DFT results

GaO (space group Imm2), -0.5% uniaxial strain along [010]; DFT-r2SCAN; longest distance from O to its first shell of neighbours: 1.897 Å; mean transverse strain: 0.083 %
rhombohedral LaAl₄AgS₈ (space group R3m); DFT-HSE06; formation energy: -1.30 eV per atom
tetragonal HfNI (space group P4/nmm), at the lattice parameters of ThNI; LDA+SOC; calculated smallest direct gap: 0.528 eV
trigonal Ca₂MgSe₃ (space group P3̄m1); vdW-DF3-opt2; volume: 23.9 Å³ per atom
Cu2AgZn (space group Pm); BEEF-vdW; volume: 14.5 Å³ per atom
monoclinic TiSn₂Se₆ (space group C2/m); rVV10; lowest optical phonon at the zone centre (negative if imaginary): -92.26 cm⁻¹
cubic ZrRuFeSn (space group F4̄3m); AM05; volume: 15.5 Å³ per atom
IrRhCdPb (space group F-43m); OFR2; density of states within about 0.2 eV of the Fermi level: 0.684 states/eV per atom; mean Fermi velocity: 3.516 10⁵ m/s